Simulation summary

beta-Nb2C (space group P-31m), Hf substituting for Nb, 1 in 18 / GGA-PBEsol / energy of substitution 0.0 eV
Sc₅Sn₃ (space group P6₃/mcm), Ge incorporated on the Sn sublattice (GeSn), on 1 of 12 sublattice sites / GGA-PBEsol / energy of substitution -0.2 eV